HISS gives Ge on Si's site near the interface of SiO2 on Si0.75Ge0.25(001) strained to Si (1.6 Å into the amorphous SiO2 from interface 2, at a site bonded to 4 O) (remark: one site in one model; shallow levels aren't counted) a stable charge from the valence band maximum to the conduction band minimum of Si0.75Ge0.25 of 0.00 e.